crystal	space group	case	method	remark	result
Rb16Hg7MnF32	P4/mmm	-	r2SCAN0	-	calculated bandgap 3.45 eV
h-InYO3	-	-	r²SCAN	-	elastic shear modulus 64 GPa; E 170 GPa
Ca2Sb2O7	Imma	(010) surface, against: GaN	r²SCAN	a learned potential puts a cut that couldn't be used 0.31 J/m² lower	ionisation potential from a semi-local functional 5.26 eV; semilocal EA 2.46 eV
orthorhombic Cd3MgSe4	Pmn21	-	r2SCAN+rVV10	-	bulk modulus K 53 GPa
orthorhombic ZrCs2O3	Cmcm	-	r2SCAN (on a learned potential's structures, which DFT didn't relax again where its forces were small, with any size correction from that potential's own relaxations)	here with no correction for the supercell's size	Em (Cu_i, lowest-barrier path) 1.061 eV
triclinic PbRb2O2	P-1	-	r²SCAN	-	V/N 25.3 Å³ per atom
Y4BiTe3	R-3m	-	r2SCAN+rVV10	-	formation energy from the elements -1.45 eV atom⁻¹
RhGeTe	Pbca	-	r2SCAN+rVV10	-	elastic shear modulus 80 GPa; E 198 GPa
CdI2-type FeI2	-	-	r2SCAN+rVV10	-	V/N 31.8 Å³ per atom
monoclinic SnHgAg2Te2S2	C2	-	r²SCAN	-	bulk modulus K 44 GPa
tetragonal Zr2Ba3S7	I4/mmm	-	r²SCAN	-	formation energy from the elements -2.19 eV atom⁻¹
hexagonal antiperovskite BiBa3N	-	-	r2SCAN+rVV10	-	V/N 33.5 Å³ per atom
hexagonal Al3Zr2C4	P63/mmc	-	r²SCAN	-	formation energy from the elements -0.61 eV atom⁻¹
orthorhombic AgAsS(0 1 1) slab	Pnma	-	r2SCAN+rVV10	-	E_surf 0.51 J m⁻²
Lu16O16TeSe7	C2/m	-	r2SCANh	-	calculated bandgap 2.78 eV
orthorhombic Nb2MnO6	Pbcn	-	HSE06	-	calculated bandgap 3.34 eV